{"compound": "rhombohedral YScN₂", "space_group": "R3̄m", "method": "r2SCAN shifted to the HSE06 gap", "ordinary refractive index at 589 nm": 3.38, "RI at 589 nm (along c)": 3.35}
{"compound": "Rb2Na4Be2O5", "space_group": "P42/mnm", "method": "r2SCAN shifted to the HSE06 gap", "ordinary refractive index at 589 nm": 1.66, "RI at 589 nm (along c)": 1.65}
{"compound": "monoclinic FrAs₂", "space_group": "C2/m", "method": "r2SCAN+rVV10 shifted to the HSE06 gap", "refractive index at 589 nm in a direction 5° from the a axis": 2.76, "principal refractive index at 589 nm (axis nearly normal to the ab plane)": 3.57, "refractive index nb at 589 nm": 3.59}
{"compound": "rhombohedral Mn₃TiO₈", "space_group": "R3̄m", "method": "r2SCAN+U+rVV10 shifted to the HSE06 gap", "ordinary refractive index at 589 nm": 2.75, "RI at 589 nm (along c)": 2.15}